Computed values

[HSE] Ga3P2As(010) surface (Cc), d_slab = 11.7 Å: theoretical min. direct gap = 2.300 eV
[r²SCAN] cadmium monoxide(10-10) surface (P63/m), d_slab = 12.3 Å: theoretical min. direct gap = 0.908 eV; vs expt.: bulk CdO (phase not stated): smallest direct gap = 2.28 eV (100 K, thermoreflectance)